Computed values

According to DFT (r2SCAN), a Na-for-B substitution in cubic boron phosphide has a nearest-neighbour Na–P distance, charge state +1 of 2.29 Å, a distance of the Na atom from the lattice site, charge +1 of 0.72 Å, a nearest-neighbour Na–P distance, charge state 0 of 2.30 Å, a distance of the Na atom from the lattice site, charge 0 of 0.76 Å, a nearest-neighbour Na–P distance, charge state -1 of 2.29 Å and a distance of the Na atom from the lattice site, charge -1 of 0.74 Å.

At the hybrid DFT (HSE06) level, Na on Ga's site in zinc-blende GaP (F-43m) shows a nearest-neighbour Na–P distance, charge state +1 of 2.68 Å, a distance of the Na atom from the lattice site, charge +1 of 0.75 Å, a nearest-neighbour Na–P distance, charge state 0 of 2.58 Å, a distance of the Na atom from the lattice site, charge 0 of 0.40 Å, a nearest-neighbour Na–P distance, charge state -1 of 2.53 Å and a distance of the Na atom from the lattice site, charge -1 of 0.36 Å.